With r2SCAN, we obtain for SrPd4SnAs2 (P4/mmm) an E_f of -0.67 eV atom⁻¹.

Calculations on LaMnN3 (Cmcm) with r2SCAN yield an E_f of -0.78 eV atom⁻¹.